First-principles data

monoclinic hafnium oxide (No. 14), Sr atom occupying a Hf lattice site neighboring an interstitial Cu atom, charge +2, spin 1/2, about C1 symmetry, nucleus: Hf with 7 O at 2.03 to 2.26 Å, 3.12 Å from the atom with the most spin by DD-PBE0 on HSE06 geometries (remark: the isotropic part lacks core polarization) -> isotropic ¹⁷⁷Hf hyperfine coupling a -6.39 MHz, axial ¹⁷⁷Hf hyperfine coupling b (A∥ = a + 2b) -0.30 MHz
ordered Hf0.5Zr0.5O2 (No. 7), F atom occupying an O lattice site neighboring a Sc atom occupying a Hf lattice site, polar orthorhombic phase, Hf and Zr in alternate (001) planes, charge -1, spin 1/2, on the O site with 2 Hf and 1 Zr at a mean 2.11 Å, about C1 symmetry, nucleus: Hf with 7 O at 2.06 to 2.32 Å, 3.26 Å from the atom with the most spin by DD-PBE0 on HSE06 geometries (remark: hardly checked against measurements for such a metal; the isotropic part lacks core polarization) -> isotropic ¹⁷⁷Hf hyperfine coupling a -10.9 MHz, axial ¹⁷⁷Hf hyperfine coupling b (A∥ = a + 2b) 2.34 MHz
sapphire (alumina), C atom occupying an O lattice site neighboring a Hf atom occupying an Al lattice site, charge 0, spin 1/2, about C1 symmetry, nucleus: Hf with 5 O at 1.99 to 2.15 Å and 1 C at 2.05 Å, part of the defect, 2.05 Å from the atom with the most spin by DD-PBE0 on HSE06 geometries (remark: the isotropic part lacks core polarization) -> isotropic ¹⁷⁷Hf hyperfine coupling a 217 MHz, axial ¹⁷⁷Hf hyperfine coupling b (A∥ = a + 2b) 19.8 MHz